Computed values

## Mg substituting for Si at the (112)[1-10] symmetric tilt grain boundary in C11b MoSi2, substituting on the most open Si site, one solute atom per 0.82 nm²
r2SCAN results
remark: not checked against measurements
E$_{seg}$ relative to a substitutional site in bulk MoSi$_2$ (negative if bound): -0.27 eV

## P substituting for Mo at the tetragonal MoSi$_2$(110)/Ti-terminated TiN(111) coincidence interface, substituting on the most open Mo site, one solute atom per 0.71 nm², matched at 4:9 surface cells, rotated by 0.1°, TiN strained by 0.9% and 0.6%
r2SCAN results
remark: not checked against measurements; an idealized interface, with no sites tried inside the TiN
E$_{seg}$ relative to a substitutional site in bulk MoSi$_2$ (negative if bound): -4.00 eV